Simulation summary

MS-PBEl gives hexagonal Al₃Si₂Y₃Zn in No. 189 a mean atomic volume of 19.7 Å³ per atom.

HSE06 hybrid DFT gives tetragonal Ga₃PdSr in No. 107 a computed bandgap of 0.00 eV.